Simulation summary

Q: What does rev-vdW-DF2 give for adsorbed CH3CH2OH on Mo(110) (cyclopentadienyl precoverage 2.3 nm⁻²) (slab cell with a surface area of 1.75 nm²) (remark: this method missed its lab check on clean surfaces)?
A: The Ead (negative = bound) is -0.77 eV.